monoclinic Sc4InSe6 (P2_1/m), In-site Zn, 1 in every 4 substituted by r2SCAN (remark: doubtful: a label or description may not fit the structure that was computed) → ⟨d_NN⟩ (dopant site, 6-fold coordination) 2.681 angstrom
tetragonal ordered Zr0.75Ti0.25O2 (I-42m), neutral Ti on the Zr site (8-fold site), supercell of 24 atoms by PBEsol → calculated width of the largest electronic gap close to E_F 2.386 eV, calculated HOMO-LUMO gap 2.386 eV
theta-Al2O3, Al-site Au (6-fold site), 1 in every 12 substituted by DD-RSH-CAM (remark: doubtful) → calculated width of the largest electronic gap close to E_F 5.248 eV; vs experiment: undoped Al2O3 (θ, C2/m): band gap = 7.4 eV
orthorhombic ScOBr (Pmmn), 2D sheet, layer count 3 by r²SCAN+D3(BJ)-ATM → cleavage energy 0.19 J m-2
(10-10) hexagonal BaRh2Sn surface (P6_3/mmc), slab thickness = 3.9 Å by HSE06 → calculated E_g 0.00 eV
BaSr2IrO6 (C2/m) by LDA → magnetic moment 0.20 μB/atom
Ag8Cu (P-1) by r2SCAN → electronic density of states near the Fermi level (within about 0.2 eV) 0.244 states/eV per atom
thiogallate-type CdAl2S4, Al-site Zn (site 2 of 2), 1 in every 10 substituted by r2SCAN → net spin magnetisation per cell 0.999 Bohr magnetons, maximum local spin moment 0.104 Bohr magnetons
MgGePAs (I212121) by r2SCAN → m_e* 0.40 m₀
hexagonal ZrAu2Al (P6_3/mmc) by EAM (force field) → V/N 20.2 A^3/atom
trigonal GeBi4STe6 (P-3m1), Te-site Br (site 3 of 3), 1 in every 18 substituted by HSE06 (remark: doubtful: it includes the strain energy of another functional's geometry) → ΔE_sub 0.01 eV
γ2-Mn5Al8, Al-site In (next to 8 Al and 3 Mn), 1 in every 16 substituted by r2SCAN → electronic density of states near the Fermi level (within about 0.4 eV) 0.484 states/eV per atom, spin polarization near the Fermi level -23.47 %, net spin magnetisation per cell 28.79 Bohr magnetons, maximum local spin moment 3.291 Bohr magnetons
tetragonal LiLa2AuO2Te2 (P-4m2), neutral Au on the Te site, supercell of 32 atoms by WC (remark: doubtful: the run may have ended in a false, metastable or unconverged electronic or spin state) → net spin magnetisation per cell 0.002 Bohr magnetons, maximum local spin moment 0.000 Bohr magnetons
cubic AgGa7 (Fm-3m), neutral interstitial C, Ga-rich limit, 32-atom supercell by HSE06 (remark: doubtful: it includes the strain energy of another functional's geometry) → ΔE_f 2.68 eV
Zr3TiN4 (I4/mmm) by PBEsol+DMFT → largest long-lived d-shell local moment in the paramagnetic state 0.195 Bohr magnetons, maximum short-time (τ = 0) d-shell moment 1.453 Bohr magnetons
orthorhombic PdPt2Ni5 (Cmmm) by PBEsol → ρ_calc 13.45 g/cm³, ⟨d_NN⟩ 2.544 angstrom, length of lattice vector a 7.196 angstrom, length of lattice vector b 7.375 angstrom, unit cell dimension c 3.676 angstrom, Pt–neighbour distance averaged over the 12 closest atoms 2.584 angstrom
(100) orthorhombic Rb2GeClBr3 surface (Immm), slab thickness = 12.9 Å by HSE06 → ⟨d_NN⟩ 2.898 angstrom, z_max − z_min of the slab's atomic positions 10.61 angstrom, shortest nearest-neighbor distance 2.435 angstrom
AlB2-type HfB2, neutral interstitial O, Hf-rich limit, 24-atom supercell by PBEsol → ΔE_f 2.05 eV
(010) orthorhombic Cs2PdAuO4 surface (Amm2), slab thickness = 5.2 Å by PBEsol → WF 3.01 eV
GeBi4Te7 (P-3m1), Ru substituting for Ge, 1 in 4 by r²SCAN+rVV10 → length of lattice vector a 4.344 angstrom, unit cell dimension c 24.36 angstrom, ⟨d_NN⟩ (dopant site, 6-fold coordination) 2.737 angstrom, ΔV_atom/V_atom -0.948 %
orthorhombic Ba2Mg2PbGe (Imma) by rSCAN (remark: doubtful: it includes the strain energy of another functional's geometry) → formation enthalpy -0.62 eV/atom
rhombohedral Ag3TeSe3Br (R3m), Se-site Sb, 1 in every 12 substituted by TM (remark: doubtful: it includes the strain energy of another functional's geometry) → ΔE_sub 0.91 eV
(100) orthorhombic Ru3PtNi2 surface (Pmma), slab thickness = 7.4 Å by r2SCAN → calculated E_g 0.00 eV
famatinite (Cu3SbS4), Sb-site Te, 1 in every 4 substituted by LDA (remark: doubtful: it includes the strain energy of another functional's geometry) → ΔE_sub 1.09 eV
tetragonal AgZnPO4 (I-4), P-site Si, 1 in every 5 substituted by vdW-DF-C09 → net spin magnetisation per cell 0.998 Bohr magnetons, maximum local spin moment 0.120 Bohr magnetons
NbWS2Te2, S-site P (next to 2 Nb and 1 W) in a sheet, 1 in every 12 substituted by SevenNet-0 (machine-learned potential) → ΔE_sub 0.85 eV
RuCo4Cu9 (P-6m2) by PBEsol+SOC → electronic density of states near the Fermi level (within about 0.4 eV) 0.846 states/eV per atom, maximum local spin moment 1.532 Bohr magnetons, max. abs. orbital moment on a single atom 0.063 Bohr magnetons
(110) tetragonal Ta4WC5 surface (I4/mmm), slab thickness = 8.8 Å by r²SCAN+SOC → WF 3.66 eV
TaAsTe (Immm) by PBEsol → V/N 20.5 A^3/atom
In5P4Sb (Imm2), (010) surface, 10.6 Å film by HSE06 → surface energy 0.62 J m-2
monoclinic MgMnF4 (C2/c) by HSE06 → calculated E_g 5.26 eV
NaAg3TiSe4 (P-43m), Sb substituting for Se, 1 in 16 by r2SCAN → length of lattice vector a 6.256 angstrom, ⟨d_NN⟩ (dopant site, 5-fold coordination) 2.794 angstrom, ΔV_atom/V_atom 0.784 %